First-principles data

| formula | space group | theory | D(E) averaged from about 0.2 eV below to about 0.2 eV above E_F [states/eV per atom] |
|---|---|---|---|
| NbSnS2Se2 | P-3m1 | r2SCAN+rVV10 | 0.359 |